trigonal BaSrPt2O6 [P3m1, #156] was studied in LDA, where its theoretical energy band gap equals 1.68 eV.

Within HISS+SOC, monoclinic HfMoZr4N6 [Pm, #6] (+2.4% strain applied along the [001] axis) is found to have a theoretical energy band gap of 0.00 eV.